## deposition of solid Mo from MoBr4 vapor and 4/3 equiv of gaseous (CH3)2NNH2 with 4/3 CH3NCH2, 2/3 N2 and 4 HBr as gas-phase byproducts
rev-vdW-DF2 results
remark: this method missed its lab check, putting depositions too far uphill
electronic reaction energy ΔE$_r$: 1.56 eV
reaction free energy at 200 °C with each gas at 1 bar: -1.40 eV
reaction free energy at 300 °C with each gas at 1 bar: -1.90 eV
reaction free energy at 400 °C with each gas at 1 bar: -2.39 eV

## reaction RuH2(PF3)4(g) + 3/2 [Al(CH3)2Cl]2(g) + 1/2 H2(g) → RuAl(s) + 2 Al(CH3)3(g) + 4 PF3(g) + 3 HCl(g)
optB88-vdW//rev-vdW-DF2 results
remark: this method missed its lab check, putting depositions too far uphill
electronic reaction energy ΔE$_r$: 6.66 eV
reaction free energy at 200 °C with each gas at 1 bar: 1.80 eV
reaction free energy at 300 °C with each gas at 1 bar: 0.87 eV
reaction free energy at 400 °C with each gas at 1 bar: -0.04 eV

## reaction of gaseous Mo(C$_6$H$_6$)$_2$ with 4 SiHCl$_3$(g) to give solid MoSi$_2$, 2 C$_6$H$_6$(g), 2 SiCl$_4$(g) and 4 HCl(g)
optB88-vdW//rev-vdW-DF2 results
remark: this method missed its lab check, putting depositions too far uphill
electronic reaction energy ΔE$_r$: 0.50 eV
reaction free energy at 200 °C with each gas at 1 bar: -1.30 eV
reaction free energy at 300 °C with each gas at 1 bar: -1.67 eV
reaction free energy at 400 °C with each gas at 1 bar: -2.03 eV

## reaction Rh(Me-amd)(CO)2(g) + [Al(CH3)2Cl]2(g) + 2 H2(g) → RhAl(s) + Al(Me-amd)Cl2(g) + 2 CO(g) + 4 CH4(g), Me-amd: N,N'-dimethylacetamidinate
RPBE//rev-vdW-DF2 results
remark: this method missed its lab check, putting depositions too far uphill
electronic reaction energy ΔE$_r$: -4.07 eV
reaction free energy at 200 °C with each gas at 1 bar: -5.60 eV
reaction free energy at 300 °C with each gas at 1 bar: -5.96 eV
reaction free energy at 400 °C with each gas at 1 bar: -6.30 eV